* decomposition of adsorbed Mo(CO)2(NO) to adsorbed Mo(CO)(NO) and adsorbed CO on the Mo(111) surface: harmonic transition-state theory on r2SCAN+rVV10//rev-vdW-DF2 (remark: the same calculation in rev-vdW-DF2 missed its lab check on barriers; further bonds break past the saddle) 200 °C forward rate constant, log10(k/s⁻¹) 11.9, 300 °C forward rate constant, log10(k/s⁻¹) 12.1, 400 °C forward rate constant, log10(k/s⁻¹) 12.2, log10 of the site-normalized backward rate constant in s⁻¹ at unit coverages, 300 °C 11.6
* reaction Ru(C2H5)Cp(CO)2* → Ru(C2H5)Cp(CO)* + CO* on Ru(0001) precovered with 3.8 NH per nm², slab area 1.59 × 10⁻¹⁴ cm² per cell: harmonic transition-state theory on optB88-vdW//rev-vdW-DF2 (remark: the same calculation in rev-vdW-DF2 missed its lab check on clean surfaces' barriers; may be too fast, as any rise to the separated fragments isn't counted) 200 °C forward rate constant, log10(k/s⁻¹) 9.4, 300 °C forward rate constant, log10(k/s⁻¹) 10.0, 400 °C forward rate constant, log10(k/s⁻¹) 10.5, log₁₀ of the reaction probability per gas-surface collision at 300 °C, without blocking by the layer 0.0